DFT-PBE run on WMo3N4 (P-6m2) finished: lattice constant a = 2.861 angstrom, c lattice constant = 11.46 angstrom